Calculated properties

With r²SCAN+rVV10, we obtain for the band of the bend of CH bonded to two C (the 5th highest in wavenumber of 6 such; 3 modes per cell) at the reacting site after the step RuCp2 → Ru(C5H5)* + C5H5* on pristine Al(111) (1.1 nm² cell) (remark: the product may have lower forms) a fraction of the band's vibrational character from the assigned motion of 73 %. With r²SCAN+rVV10, we obtain for an Al atom (in C3H7AlO; bonded to O, and to 3 O of the surface) of the adsorbed product of the step O-H* + O-AlMe(OiPr)* → (O)2Al(OiPr)* + CH4 (earlier: AlMe2(OiPr) monomer binds at O-H and loses Me as CH4) on (0001)-oriented α-Al2O3 with its surface hydroxylated to 15.3 bridging OH per nm² (coverage 0.73 per nm²) (remark: the product may have lower forms) a height relative to the topmost heavy atom of the surface before adsorption of 0.7 Å. With rev-vdW-DF2, we obtain for CH2OH* → CHOH* + H*, Al/Cu-terminated η2-CuAl(001), axes b < c < a (remark: not checked against measurements) a reaction energy with each species adsorbed separately of 0.85 eV. With hybrid DFT (HSE06), we obtain for a Si vacancy near the interface of Al2O3 on Si(001) (0.4 Å into the Si from interface 2, the lower (001) face of Si against Al2O3, at a site bonded to 2 O + 2 Si) (remark: one site in one model) a total spin magnetic moment (q = -1) of 1 μ_B, a d_min(O–O) across the vacancy, q = -1 of 3.07 Å and a largest Hirshfeld atomic magnetic moment, on Si, in charge state -1 of 0.56 μ_B. With DFT (r2SCAN), we obtain for Al1 Sb1 (F-43m) (in tension along [110], other stresses relaxed) a [001] lateral strain at a longitudinal tensile strain of 30% of -23.2 %. With harmonic transition-state theory on RPBE//rev-vdW-DF2, we obtain for the reaction Ir(MeCp)(cod)* → Ir(cod)* + (MeCp)* on Ir(111) precovered with 7.4 O per nm² (1.61 nm² cell, cod: 1,5-cyclooctadiene) (remark: includes a transfer of charge that depends on the cell, and is probably overstated; DFT didn't follow the whole path; may be too fast, as any rise to the separated fragments isn't counted; the reactant is unbound in this method, so this means little) a log10 of the forward rate constant in s⁻¹ at 200 °C of -6.1, a log10 of the forward rate constant in s⁻¹ at 300 °C of -2.8 and a log10 of the forward rate constant in s⁻¹ at 400 °C of -0.5. With ωB97X-D3(BJ), we obtain for the protonolysis reaction RuF5 + (CH3)3CNH2 → Ru((CH3)3CNH)F4 + HF in the gas phase a r_Ru–N (new bond in product 1) of 1.75 Å, a Mayer bond order of the new Ru-N bond in the first product of 1.50, a q_Ru (Hirshfeld, product 1) of 0.84 e, a length of the new hydrogen–fluorine bond in the second reaction product of 0.93 Å and a Mayer bond order of the new H-F bond in the second product of 0.97. Calculations on the band of the N-H stretch of hydrogen-bonded NH2 bonded to Hf and Si (one mode per cell) at the reacting site after the step N-H* + HfI4 → N-HfI3* + HI on (0001) surface of β-Si3N4 bearing 6.0 NH2 and 6.0 NH per square nanometer (1.5 nm² cell) with DFT-PBEsol (remark: not checked against measurements; the product may have lower forms; rough, from few k-points) yield a total in-plane IR intensity per cell (both components added) of 500 km/mol. With hybrid DFT (HSE06), we obtain for La on Ti's site in rhombohedral BaTiO3 (R3m) a La–O nearest-neighbour bond length for charge +1 of 2.25 Å and an off-center displacement of La (charge state +1) of 0.23 Å. Calculations on Cl diffusion along the Σ17 (410)[001] symmetric tilt grain boundary in fcc Cu with DFT-PBEsol (remark: the same calculation in r2SCAN missed its lab check; may depend on the cell's width) yield an E_a along [001], with any defect formation energy included of 1.16 eV, an activation energy difference relative to bulk diffusion, along the easiest direction of -0.44 eV and an activation energy in the easiest direction minus the bulk value, plus the segregation energy of -1.79 eV. Calculations on an S atom (in CoHS; bonded to H and Co; accepting an H bond from O) of the adsorbed product of the step O-Co(C5H5)* + H2S → O-Co(SH)* + CpH (earlier: CoCp2 binds at O-H and loses Cp as CpH) on hydroxylated α-cristobalite SiO2(101) (single silanols, 4.9 OH/nm²) (coverage 0.61 per nm²) with r²SCAN on r²SCAN+rVV10 geometries (remark: the product may have lower forms) yield a ground-state Bader charge of S of -0.41 e, a Bader atomic charge q(S) in the core-hole final state, hole charge counted of -0.25 e and an adsorbate Bader electron gain in the core-hole state (overstates charge transfer) of 0.27. Calculations on the recoil ejection of HfCl from the surface of initially bare monoclinic HfO2(-111), then modified (O replaced by 2 Cl: 0.8 per nm²) (kick along the outward normal to the group HfCl as a whole with ligands that it shared with its neighbours, which has 6 Hf-O and 1 Cl-Hf bonds to the surface and whose Hf lies 2.45 Å below the highest atom, 1.31 nm² cell at 0 K, one trajectory after a recoil of 19.76 eV) with r²SCAN molecular dynamics yield an increase in potential energy at t = 288.62 fs of 14.23 eV. With hybrid DFT (HSE06), we obtain for Y-Mo co-doped m-ZrO2 (P21/c), 6.25 cat% Y and 3.12 cat% Mo (stress-free, one quasi-random Zr29Y2MoO64 cell) (remark: not checked against measurements) an average high-frequency dielectric constant ε_∞ of 4.54. Calculations on the Mg-Mn pair (Mg_Ga–Mn_Ga) in wurtzite GaN (charge -1, spin 2, about Cs symmetry, nucleus: Ga with 4 N at 1.92 to 1.96 Å, 3.18 Å from the atom with the most spin, mean of 2 alike) with PBEsol on HSE06 geometries (remark: the isotropic part lacks core polarization) yield an isotropic hyperfine parameter a(⁶⁹Ga) of 32.9 MHz and a b(⁶⁹Ga) (axial hf term, A∥ = a + 2b) of 1.92 MHz. Calculations on polar orthorhombic Hf0.25Zr0.75O2 with Ti substituting for 6.25% of the cations (stress-free, one quasi-random Zr23Hf7Ti2O64 cell) with hybrid DFT (HSE06) (remark: not checked against measurements) yield a cell length a of 5.269 Å, a unit-cell parameter b of 5.032 Å and a c lattice parameter of 5.066 Å. With DFT (r2SCAN), we obtain for an O atom (bonded to 1 In, 1 Ga and 1 Zn; 2.99 Å from the defect) at two interstitial H from a split H2 (charge 0; as one H on metal and a hydroxyl; the metals nearest to either H are Zn at 1.6 Å, In at 2.7 Å, In at 2.8 Å, Zn at 2.8 Å and In at 3.1 Å) in amorphous oxide with a metal composition of In:Ga:Zn = 2:1:2 (remark: such values missed their lab check; a learned potential made the glass) an oxygen-17 quadrupolar coupling C_Q of 4.77 MHz and an electric-field-gradient (EFG) asymmetry η of 0.54. Calculations on carbon on the phosphorus sublattice at the Ga-core 30° Shockley partial dislocation in Ga1 P1 (F-43m) (Burgers vector 1/6⟨112⟩, line along ⟨110⟩, glide plane (111), core structure: glide set, with its core atoms paired along the line, one defect per 15.4 Å of line) with DFT (r2SCAN) (remark: this method missed its lab check in Si; only the best place tried, as it's hardly bound or is repelled; includes the potential of a charged line, which depends on the cell) yield a binding energy to the dislocation (positive = attractive) for a mid-gap Fermi level, charge state +1 at the core and -1 in the bulk of -0.13 eV. Calculations on Ni at the coincidence interface of Ir(111) with O-terminated α-quartz SiO2(0001) (one solute atom per 0.83 nm², matched at 13:4 surface cells, rotated by 13.9°, SiO2 strained by -0.4% and -0.4%) with RPBE (remark: the same calculation in r2SCAN missed its lab check; an idealized interface, with no sites tried inside the SiO2; the partner has distorted; may depend strongly on the coverage; the fracture surfaces are metastable; the bare oxygen-rich face may have a lower form) yield a Δ(2γ_int) per solute atom in the Rice-Wang model, solute on the Ir fracture surface (negative = embrittling) of 0.55 eV. With LDA on r²SCAN+rVV10 geometries, we obtain for a free-standing rutile (P42/mnm) TiO2(110) slab with 4 cation layers (2×1 cell, with 1 × (O replaced by 2 Cl) on each face per 38 Å² cell) (remark: not checked against measurements; these methods wrongly put other TiO2 phases below rutile) an energy above bulk rutile (P42/mnm) plus free HCl and H2O at 0 K of 112.4 meV per cation. With hybrid DFT (HSE06), we obtain for C on O's site next to F on O's site in monoclinic ZrO2 (P21/c) (charge 0, spin 1/2, on the O site with 4 Zr at a mean 2.21 Å and the O site with 3 Zr at a mean 2.09 Å, about C1 symmetry, nucleus: O with 4 Zr at 2.14 to 2.30 Å, 2.75 Å from the atom with the most spin) (remark: this charge is never the stable one) a ¹⁷O A-tensor eigenvalue of smallest magnitude of -6.65 MHz, a principal component of A(¹⁷O) with the second-largest magnitude of -6.86 MHz, a ¹⁷O principal hyperfine coupling constant (largest in magnitude) of -23.9 MHz and a core-polarization contribution to the ¹⁷O isotropic hyperfine coupling constant of 4.36 MHz. Calculations on the decomposition of chemisorbed or physisorbed SiH2CH3 to surface-bound SiHCH3 and H on Si/Ti-terminated Ti5Si3(0001) with harmonic transition-state theory on RPBE//rev-vdW-DF2 (remark: the program warned about an electronic state) yield a log10 of the forward rate constant in s⁻¹ at 200 °C of 4.3, a log10 of the forward rate constant in s⁻¹ at 300 °C of 5.8, a log10 of the forward rate constant in s⁻¹ at 400 °C of 6.9 and a base-10 logarithm of the per-site reverse rate constant in s⁻¹ at 300 °C and unit coverages of 1.9. With r²SCAN molecular dynamics, we obtain for the recoil ejection of O from the surface of O-modified Ru(10-10) (2.2 O nm⁻² added to the bare surface) (kick along the outward normal to the O atom, which has 3 O-Ru bonds to the surface and is outermost, 0.92 nm² cell at 0 K, one trajectory after a recoil of 6.315 eV) an increase in potential energy at t = 6.38 fs of 1.37 eV, an increase in potential energy at t = 14.24 fs of 3.47 eV, an increase in potential energy at t = 24.53 fs of 4.49 eV, an increase in potential energy at t = 37.46 fs of 5.06 eV, an increase in potential energy at t = 55.93 fs of 5.42 eV and an increase in potential energy at t = 76.79 fs of 5.60 eV. Calculations on Pd at a substitutional site in Ta (Im-3m) with PBEsol on r²SCAN geometries (remark: not checked against measurements) yield a heat of solution of Pd from bulk palladium of -0.76 eV. With r²SCAN ΔSCF, we obtain for the metal atom (of those within 4 Å) whose 1s level changes most at an O vacancy (charge +2) in amorphous oxide with a metal composition of In:Ga:Zn = 4:2:3 (remark: not checked against measurements; a learned potential made the glass; some sites include a lasting rearrangement of the glass) a 1-sigma scatter of the In 3d core-electron binding energy shift (ΔCEBE) across 11 sites where the atom concerned is indium of 0.22 eV. Calculations on gaseous Si(SiCl3) (name: (trichlorosilyl)silicon) with binary-encounter-Bethe (BEB) theory on G0W0 levels//ωB97X-D3(BJ) (remark: not checked against measurements) yield a total EI cross section (8 eV) of 0.00940 Å², a total EI cross section (10 eV) of 0.482 Å², a total EI cross section (12 eV) of 1.25 Å², a total EI cross section (15 eV) of 3.60 Å², a total EI cross section (20 eV) of 7.94 Å² and a total EI cross section (30 eV) of 13.3 Å². With DFT (r2SCAN), we obtain for C diffusion along the Σ13 (431)[-111] symmetric tilt grain boundary in bcc Mo (remark: this method missed its lab check) an E_a along [-111], with any defect formation energy included of 0.63 eV, an E_a along [2-57], with any defect formation energy included of 1.71 eV, an activation energy difference relative to bulk diffusion, along the easiest direction of -0.69 eV and an activation energy in the easiest direction minus the bulk value, plus the segregation energy of -2.46 eV. With optB88-vdW on rev-vdW-DF2 geometries, we obtain for an ordered monolayer of the carboxylic acid C13H26O2 (R-COOH → RCOO* + H*, R = dodecyl, H* on a surface anion) on bare rutile GeO2(110) (3.74 molecules per nm², 2 per cell) (remark: not checked against measurements; sensitive to the slab's thickness) a SAM formation energy per molecule vs the unfunctionalized surface and gas-phase precursor (negative if exothermic) of -3.38 eV. With DFT (r2SCAN), we obtain for Cd incorporated on the Si sublattice in Co1 Si2 (Fm-3m) a Bader charge on Cd of 0.26 e, a local magnetic moment on Cd of 0 μ_B, a V_rel of 10.0 Å3, a nearest Cd–Co separation of 2.45 Å and a nearest Cd–Si separation of 2.72 Å. Calculations on Pd on Sc's site in ScAl7N8 (Cm) (an ordered alloy) with G₀W₀@r²SCAN + r²SCAN relaxation energies (remark: less sure for a partly filled d or f shell; a charge may not be stable; an unsure finite-size correction; the carriers may be the host's own; the host's gap may be too narrow; not converged with the cell's size; not checked against measurements) yield a (+3/+2) level relative to the valence band maximum of 0.13 eV. Calculations on the etch step F2(g) → F (on 1 O) + F (on 1 Sn) (F2 breaking its F-F bond) on clean rutile-type SnO2(110) (1.29 nm² cell) with r²SCAN+rVV10 (remark: not checked against measurements; sensitive to the slab's thickness) yield a product energy minus the sum of the isolated reactant energies of -2.98 eV. With ωB97M-V/SMD//B3LYP-D4 with no outer waters, we obtain for the aqueous species Bi(C2H6NO)(C2H8NO)(H2O)4³⁺ (distorted pentagonal bipyramidal, singlet, ligand bound by 1 alcohol O, 1 alcohol OH and 1 amine N, protonated at amine N and coordinated alcohol O; ligand, in any protonation state: ethanolamine) a bond order (Wiberg) of Bi with the ligand's alcohol O of 0.60, a Bi-N(amine) bond order (Wiberg) of 0.44, a Wiberg bond order of the Bi–OH bond to the ligand's alcohol group of 0.17, a minimum bismuth–water Wiberg bond index of 0.14 and a highest WBI among the Bi–H2O bonds of 0.24. Calculations on Pt incorporated on the Al sublattice in Al4 As1 Sb3 (P-43m) (an ordered alloy, with the pure elements as reservoirs) with r²SCAN+rVV10 with HSE06 band edges (remark: not checked against measurements) yield a formation energy (E_F = E_g/2) of 1.69 eV and a most stable charge state with the Fermi level at midgap of 0.00 e.